{"compound": "half-Heusler TiPdSn", "method": "r2SCAN", "magnetic moment per atom [μB/atom]": 0.00}